| Formula | Space group | Case | Method | Remark | Theoretical band-gap energy [eV] |
|---|---|---|---|---|---|
| NiRuCaO6 | P312 | in the BaRuNiO6 lattice | HSE | doubtful: the run may have ended in a false, metastable or unconverged electronic or spin state | 0.00 |
| GaAlAsSb | Pmc21 | - | ωB97X | - | 5.20 |